DFT results

SiI₃CH₃(ads) → CH₃(ads) + SiI₃(ads) on C49-TiSi₂(021) (Si termination, a < c < b) | rev-vdW-DF2 (remark: not checked against measurements; the surface itself rearranges; an adsorbate has partly split) | Δ_rE for separately adsorbed species -1.06 eV
NHN adsorbed on Ru(0001) | RPBE//rev-vdW-DF2 (remark: the same calculation in rev-vdW-DF2 missed its lab check) | E_f (vs. NH₃(g), H₂(g)) 1.91 eV
tetragonal rutile SnO₂, H–In defect pair (Hᵢ–In_Sn), ground-state structure at each charge state q | HSE06 hybrid DFT (remark: not checked against measurements) | V_rel (q = 0) 6.2 Å3 | biaxial strain coefficient of the formation energy, (001) plane, tensile strain positive, charge state q = 0 -102 meV/% | rate of change of the formation energy with uniaxial-stress tensile strain along [100], q = 0, lowest value over orientations -45 meV/% | highest slope of formation energy vs. tensile strain among defect orientations, uniaxial stress along [100], charge 0 3 meV/%
H₃PO₄-induced splitting of the Si–N bond in a water-solvated silicon nitride cluster (Si(NH₂)₂(OH)-NHSiH₃), with 3 extra explicit water molecules and 1 M etchant, via an associative route | DLPNO-CCSD(T)/CBS//B3LYP-D4 plus ωB97M-V/SMD solvation (remark: this method missed its lab check; probably overstates the barrier, as another protonated group would leave first; ωB97M-V's Si-N barriers are far below those from measured etch rates) | free energy of activation ΔG_act (25 °C, max. rise from reactants or any prior minimum, even off-path) 61.5 kJ mol⁻¹ | per-bond log10 TST rate (rate in s⁻¹) for 1 M etchant at T = 25 °C 2.0
gaseous hfac, name: the neutral radical of the hexafluoroacetylacetonato ligand | binary-encounter-Bethe (BEB) theory on Hartree-Fock orbitals with an ωB97M-V threshold (remark: not checked against measurements) | electron ionization (EI) cross-section peak energy 116 eV
bare NiAl(110), reaction [C6H6N]* + HfCl4 → Cl* + [C6H6N]HfCl3 at a full inhibitor layer of aniline (bound by aniline → C6H6N* + ½ H2; 4.3 per nm²), less one molecule per cell,, 0.92 nm² cell | r²SCAN+rVV10 (remark: not checked against measurements) | reaction energy from the separated reactants to the adsorbed products -0.78 eV | reaction energy from the separated reactants to the separated products 0.30 eV
amorphous InGaZnO4, Zn atom (bonded to 4 O; 3.88 Å from the defect) (the higher in coupling of 2 such) at an O vacancy holding one H (charge -1; as H on metal; the missing O was bonded to 1 In and 3 Ga; nearest metals Ga at 2.0 Å, Ga at 2.2 Å, Ga at 2.5 Å, In at 2.5 Å and In at 2.9 Å) | HSE06 on r²SCAN geometries (remark: such values missed their lab check; a learned potential made the glass; metals trap two of the electrons, and in HSE06 such forms are almost never as stable as charge +1) | ⁶⁷Zn quadrupolar coupling constant C_Q 48.9 MHz
CHC(C)CH adsorbed on Mo(111) | r²SCAN+rVV10//rev-vdW-DF2 (remark: the same calculation in rev-vdW-DF2 missed its lab check) | E_f (vs. CH₄(g), H₂(g)) 3.84 eV